At the HSE12 level, a (10$\bar{1}$1) slab of CaKBr$_3$ (space group R$\bar{3}$, rhombohedral) (12.5 Å film) shows a theoretical smallest direct gap of 5.596 eV.
At the r2SCAN level, HfCu$_2$Se$_2$Te (space group C2/m, monoclinic) shows a theoretical smallest direct gap of 0.678 eV.
At the HSE06 level, a (010) slab of InSc$_2$N$_3$ (space group C2/c, monoclinic) (4.8 Å film) shows a theoretical smallest direct gap of 0.416 eV.
According to HSE06, the (010) surface of Ga3P2As (space group Cc) (5.8 Å film) has a theoretical smallest direct gap of 1.336 eV.
At the GW (G0W0 from r2SCAN) level, a sheet of WMoS2Te2 (space group P2/m) (1 layer) shows a theoretical smallest direct gap of 2.389 eV.
According to HSE06, a (100) slab of PtTiSr$_2$O$_6$ (space group I4/m, tetragonal) (11.0 Å film) has a theoretical smallest direct gap of 2.169 eV.
According to HISS, a (010) slab of AgScF$_4$ (space group P2$_1$/c, monoclinic) (5.2 Å film) has a theoretical smallest direct gap of 6.171 eV.
According to HSE12s, Ge$_4$Se$_3$Te (space group P2$_1$/m, monoclinic) has a theoretical smallest direct gap of 1.116 eV.
At the HSE06 level, K$_4$RbF$_5$ (space group C2/m, monoclinic) shows a theoretical smallest direct gap of 7.972 eV.
At the HSE06 level, Sr$_3$NaSb$_2$H (space group Immm, orthorhombic) shows a theoretical smallest direct gap of 1.617 eV and a hole mass (harmonic mean over directions) of 0.406 m_e.
At the PBEsol+D3 level, NaPSe$_3$ (space group P$\bar{1}$, triclinic) shows a theoretical smallest direct gap of 1.325 eV.
According to v2-sregTM, CuSiAsS (space group R3m, rhombohedral) has a theoretical smallest direct gap of 0.536 eV.
At the evGW0@r2SCAN level, SbSeCl (space group P3m1, trigonal) shows a theoretical smallest direct gap of 1.619 eV.
At the HSE06 level, Au$_2$TlRbI$_4$ (space group I222, orthorhombic) shows a theoretical smallest direct gap of 3.549 eV.
At the HISS level, a (010) slab of Cu$_2$GeO$_3$ (space group Cc, monoclinic) (15.9 Å film) (remark: doubtful: the cells may differ in a second way, such as a distortion that only some of them made, so their differences needn't come from the stated change) shows a theoretical smallest direct gap of 2.332 eV.
At the LDA level, a (100) slab of AgYS$_2$ (space group C2, monoclinic) (16.6 Å film) shows a theoretical smallest direct gap of 1.409 eV.
According to r2SCAN, a (100) slab of RuCaAsF (space group P4/nmm, tetragonal) (4.0 Å film) has a theoretical smallest direct gap of 0.405 eV.
In experiments on bulk AgGaTe2 (chalcopyrite, I-42d), the band gap is 1.32 eV (300 K). At the PBEsol level, the (010) surface of AgGaTe2 (space group P21/c) (4.1 Å film) shows a theoretical smallest direct gap of 1.727 eV.
According to HSE06, Cs2TlCl5 (space group I4mm) has a theoretical smallest direct gap of 3.684 eV.
At the TM level, a (100) slab of RuCoSrGe$_2$ (space group I$\bar{4}$m2, tetragonal) (8.2 Å film) (remark: doubtful: the gap is so narrow that the bands may be crossed or inverted) shows a theoretical smallest direct gap of 0.188 eV.
According to HSE06, Ga$_5$PAs$_3$Sb (space group R3m, rhombohedral) has a theoretical smallest direct gap of 0.467 eV.
According to HSE06, a (100) slab of NaRbSe (space group P4/nmm, tetragonal) (12.0 Å film) has a theoretical smallest direct gap of 2.550 eV.
According to HSE06@PBE, TlF (space group Pbcm) has a theoretical smallest direct gap of 3.801 eV.
At the SCAN+rVV10 level, the (010) surface of ScIn2N3 (space group Immm) (4.6 Å film) shows a theoretical smallest direct gap of 0.876 eV.
According to r2SCAN, AlNaSe$_2$ (space group I$\bar{4}$2d, tetragonal) has a theoretical smallest direct gap of 3.356 eV.
According to BLYP+D3(BJ), a (001) slab of Ag$_2$SeO$_4$ (space group Fddd, orthorhombic) (15.7 Å film) has a theoretical smallest direct gap of 0.835 eV.
At the HSE06 level, the (10-10) surface of AgAlO2 (space group P63/mmc) (7.5 Å film) shows a theoretical smallest direct gap of 3.634 eV.
According to HSE06+D3(BJ), a nanosheet of USb$_2$O$_6$ (space group C2/m, monoclinic) (1 layer) has a theoretical smallest direct gap of 3.790 eV and a hole mass (harmonic mean over directions) of 1.804 m_e.
Experimentally, KF (NaCl structure, Fm-3m) has a band gap of 11.0 eV (approximate value). According to HLE17, KF (space group Pm$\bar{3}$m, cubic) has a theoretical smallest direct gap of 8.399 eV.
At the r2SCAN+D4 level, a (010) slab of Na$_2$HOBr (space group P2$_1$/m, monoclinic) (5.6 Å film) shows a theoretical smallest direct gap of 3.630 eV.
According to PBEsol, a (010) slab of Zn$_2$MgTe$_3$ (space group Cc, monoclinic) (13.2 Å film) has a theoretical smallest direct gap of 1.891 eV.
According to vdW-DF-cx, ZnMgSe$_2$ (space group Pmn2$_1$, orthorhombic) has a theoretical smallest direct gap of 1.935 eV.